Calculations on Au (R-3m) with EAM (force field) yield an energy relative to fcc of 6.36 meV per atom. Calculations on platinum (Cmcm, orthorhombic) with LDA (VWN) (remark: doubtful: it includes the strain energy of another functional's geometry) yield an energy relative to fcc of 63.64 meV per atom.